Computed values

a-InGaZnO4 (low density, 4.75 g/cc), O atom (bonded to 2 In and 1 Ga; 3.37 Å from the defect) at interstitial H (charge +1; as a hydroxyl; nearest metals Ga at 2.5 Å, In at 2.8 Å, In at 2.9 Å, In at 3.0 Å and In at 3.0 Å); HSE06 on r2SCAN geometries (remark: such values missed their lab check; a learned potential made the glass; includes a lasting rearrangement of the glass); quadrupole coupling C_Q of ¹⁷O -4.15 MHz
electrode reaction [SnCl2(OH)3(H2O)]⁻ + 2 H⁺ + 2 e⁻ = [SnCl2(OH)]⁻ + 3 H2O in water; DLPNO-CCSD(T)/CBS//B3LYP-D4 plus ωB97M-V/SMD solvation with no outer waters (remark: the same calculation in ωB97M-V/SMD missed its lab check; the method's mean absolute error on like measurements is 0.29 V); standard reduction potential vs SHE 0.37 V
Si(100)-(2×1):F with one F per dimer atom, etch step (*O)2(*SiF)SiF + HF(g) → (*O)(*SiF)SiF2 + *OH (HF breaking the Si-O back bond; O inserted in two of its back bonds), 1.18 nm² cell; HSE06-D3(BJ)//r2SCAN+rVV10 (remark: not checked against measurements); adsorption energy before reaction (negative if bound) -0.26 eV; reaction energy (from the separated reactants to the product) -0.41 eV
Ta2V3Si [P63/mmc], r2SCAN structure; r2SCAN+SOC + Boltzmann transport with a constant mean free path (remark: the same calculation in r2SCAN missed its lab check); apparent carrier density from the size of the mean Hall coefficient at 295 K 6.01 ×10²² cm⁻³; Hall mobility at 295 K per nm of mean free path 0.796 cm²/(V s)
wurtzite GaN with Er on 41.7% of the cation sites, stress-free, one quasi-random Ga28Er20N48 cell; DFT-LDA (remark: not checked against measurements); lattice constant a 3.405 Å; lattice constant c 5.261 Å
amorphous-phase HfSiO4, reaction Hf-O + H2 → Hf-H + H-O of one molecule with one Hf-O bond, at one 2.06 Å bond picked as typical, with the attacked Hf bonded to 6 O, and the leaving O to 3 Hf at angles of 111° and 115° to the bond; transition-state theory on r2SCAN+rVV10 (remark: not checked against measurements; a learned potential made the glass; other bonds change too; the search is unsure in glasses with a metal; the attacked bond doesn't fully break; no tunnelling or back reaction); log10 of the rate constant in s⁻¹ (once the molecule is beside the bond, 400 °C) 0.0; log10 of the rate per bond in s⁻¹ (in equilibrium with the gas at 1 bar, 400 °C) -6.2; log10 of the rate constant in s⁻¹ (once the molecule is beside the bond, 900 °C) 5.1; log10 of the rate per bond in s⁻¹ (in equilibrium with the gas at 1 bar, 900 °C) -0.7
CHCOH adsorbed on Ni(111); rev-vdW-DF2 (remark: this method missed its lab check on binding energies); harmonic free energy of adsorption at 10 Pa (200 °C) -1.92 eV; harmonic free energy of adsorption at 10 Pa (300 °C) -1.65 eV; harmonic free energy of adsorption at 10 Pa (400 °C) -1.37 eV
pair of neutral B and Ir atoms in vacuum, lowest electronic state found, spin-unrestricted; scalar-relativistic PBE0 (remark: unlike r2SCAN's); net number of unpaired spins (1.5 Å apart) 0.00
TiP-type HfAs [P63/mmc], r2SCAN structure; hybrid DFT (HSE06); ballistic conductance per area (across the (0001) plane) 0.210 ×10¹⁵ S/m²; ballistic conductance per area (across the (10-10) plane) 0.284 ×10¹⁵ S/m²; ballistic conductance per area (across the (11-20) plane) 0.288 ×10¹⁵ S/m²; ballistic conductance per area (across the (10-11) plane) 0.280 ×10¹⁵ S/m²
In3AlAs4 [P-43m], magnesium-for-aluminum substitution, an ordered alloy; hybrid DFT (HSE06); distance from the Mg atom to its nearest neighbour, As (charge -1) 2.58 Å; displacement of the Mg atom from the lattice site (charge -1) 0.01 Å
adsorbed acac layer on Al/Ir-terminated IrAl(110), 1.02 nm² cell, acac: acetylacetonate; rev-vdW-DF2 (remark: not checked against measurements; the surface itself rearranges); mean formation energy per adsorbate (2.9 per nm², against CH4(g), H2O(g) and H2(g)) 3.93 eV
gas-phase dissociative electron attachment e⁻ + Sn(OtBu)3 → Sn(OtBu)2 + OtBu⁻; B2GP-PLYP-D3(BJ)//ωB97X-D3(BJ) (remark: not checked against measurements); thermochemical threshold energy at 0 K -0.36 eV